HSE06 ΔSCF on r²SCAN+rVV10 geometries predicts that a B atom (bonded to 3 H, and to O of the surface) of intact adsorbed BH3 on α-cristobalite SiO2(101) with 2.4 OSiMe3 and 2.4 OH per nm² (coverage 0.61 per nm²) (remark: not checked against measurements; one of several forms of this termination; at best metastable, as a reacted form is lower) has a core-level B 1s binding-energy shift (relative to B bonded to 3 H in gaseous BH3) of -3.82 eV.